DFT results

We ran r²SCAN+rVV10 on an isolated slab of 8 cation layers cleaved from bulk rutile TiO2 (P42/mnm) along the (110) plane (uncovered surfaces) (remark: not checked against measurements; the k-mesh can miss a band edge) and found that its electron affinity (from the bulk band edge, mean of both faces) is 5.28 eV.
We ran one-shot HSE06 on r²SCAN+rVV10 orbitals and geometries on a Pca2_1 ZrO2 (001) slab in vacuum (6 cation layers) (polar c axis, 27 Å² surface cell with 2 H2O adsorbed per face and 1 H⁺ moved from the P+ face to the P− face) (remark: not checked against measurements; sensitive to the arrangement of H; the k-mesh can miss a band edge) and found that its electron affinity (from the bulk band edge, polarization's positive face) is 1.18 eV and its electron affinity (from the bulk band edge, polarization's negative face) is 0.66 eV.
We ran one-shot HSE06 on r²SCAN+rVV10 orbitals and geometries on a Pca2_1 HfO2 (110) slab in vacuum (8 cation layers) (polarization along c, HF adsorbed on both sides, 3 per side per 36 Å² surface cell) (remark: not checked against measurements; sensitive to the arrangement of H; the k-mesh can miss a band edge) and found that its electron affinity (from the bulk band edge, mean of both faces) is 2.38 eV.
We ran r²SCAN+rVV10 on a Pca2_1 Hf0.5Zr0.5O2 (110) slab in vacuum (16 cation layers) (polar axis along c, alternating Hf and Zr planes, clean surfaces) (remark: not checked against measurements; the k-mesh can miss a band edge) and found that its electron affinity (from the bulk band edge, mean of both faces) is 1.58 eV.
We ran one-shot HSE06 on r²SCAN+rVV10 orbitals and geometries on a free-standing (01-11) film of 6 cation layers cut from hexagonal (P-3m1) La2O3 (indexed on a 3.9 × 3.9 × 6.1 Å cell, in-plane lattice relaxed, with areas as cut, bare) (remark: not checked against measurements; the k-mesh can miss a band edge) and found that its electron affinity (from the bulk band edge, mean of both faces) is 0.55 eV.
When a free-standing α-Ga2O3(10-10) slab (corundum, R-3c) with 7 cation layers (indexed with a = 5.0 Å, b = 5.0 Å, c = 13.4 Å, no adsorbates) is calculated with r²SCAN+rVV10 (remark: not checked against measurements; the k-mesh can miss a band edge), the electron affinity (from the bulk band edge, mean of both faces) is 4.46 eV.
When a free-standing (01-12) film of 8 cation layers cut from α (corundum, R-3c) Al2O3 (indexed on a 4.8 × 4.8 × 13.0 Å cell, with 2 H2O taken up on each face per 24 Å² cell) is calculated with one-shot HSE06 on r²SCAN+rVV10 orbitals and geometries (remark: not checked against measurements; sensitive to the arrangement of H; the k-mesh can miss a band edge), the electron affinity (from the bulk band edge, mean of both faces) is -0.55 eV.
We ran r²SCAN+rVV10 on a free-standing (110) film of 8 cation layers cut from cubic (fluorite, Fm-3m) CeO2 (with 2 × (O replaced by 2 F) on each face per 42 Å² cell) (remark: not checked against measurements; the k-mesh can miss a band edge) and found that its electron affinity (from the bulk band edge, mean of both faces) is 7.26 eV.
We ran HSE06 on r²SCAN+rVV10 geometries on a free-standing wurtzite (P6_3mc) AlN(10-10) slab with 3 cation layers (uncovered surfaces) (remark: not checked against measurements; it may have no barrier to the lower form; only metastable; the k-mesh can miss a band edge) and found that its electron affinity (from the bulk band edge, mean of both faces) is 1.12 eV.
We ran one-shot HSE06 on r²SCAN+rVV10 orbitals and geometries on a free-standing (001) film of 4 cation layers cut from α-PbO2-type (Pbcn) GeO2 (indexed on a 4.3 × 5.3 × 4.8 Å cell, bare) (remark: not checked against measurements; it may have no barrier to the lower form; only metastable; the k-mesh can miss a band edge) and found that its electron affinity (from the bulk band edge, mean of both faces) is 5.59 eV.